Zr(0001) on top of lithium metasilicate-type Li2SiO3(100) by r²SCAN+rVV10 with HSE06 band edges -> electron barrier 1.74 eV
tetragonal WSi2(001)/tetragonal Mo5Si3(100) interface by r²SCAN+rVV10 -> work of separation 4.34 J/m², shortest distance across 2.30 Å, contact potential 0.24 eV
Mn3Si on amorphous Al2O3 by r2SCAN (remark: a learned potential made the glass; this method failed a lab check: effective work function on HfO₂) -> effective work function 4.183 eV
Al2Zr2O7/4H-SiC gate stack by r2SCAN (remark: a learned potential made the glass) -> insulator density 4.207 g/cm³, insulator's optical permittivity 3.596